Computed values

We ran r²SCAN+rVV10 on PdGe (011)/Pt2Si (101) and found that its ideal work of separation (W_sep) is 2.02 J/m², its smallest cross-interface atomic separation is 2.52 angstrom and its junction contact potential is -0.33 eV.
We ran r²SCAN+rVV10 on Nb2Se (001)/LaCu2 (10-11) and found that its ideal work of separation (W_sep) is 1.68 J/m², its smallest cross-interface atomic separation is 2.44 angstrom and its junction contact potential is 0.36 eV.